At the r²SCAN+rVV10 level, the (10-10) face of beta-Si3N4, initially pristine, after chlorine adsorption to a coverage of 1.5 atoms per nm² (1.32 nm² slab cell) (remark: a rebuilt layer, which a real surface needn't reach; from a provisional projection) shows a mean ICOHP of the intact Si–N back bonds before modification, for surface Si bonded to 1 Cl of the added atoms of -9.27 eV and a mean ICOHP of remaining silicon–nitrogen back bonds after the modification at surface Si attached to 1 added Cl of -8.06 eV.

At the r²SCAN+rVV10 level, the initially bare (10-10) surface of AlN after replacing 3.2 N per nm² with 3 F each (0.93 nm² slab cell) (remark: from a provisional projection) shows a mean ICOHP of the intact Al–N back bonds before modification, for surface Al bonded to 1 F of the added atoms of -5.81 eV and a mean ICOHP of remaining aluminum–nitrogen back bonds after the modification at surface Al attached to 1 added F of -5.54 eV.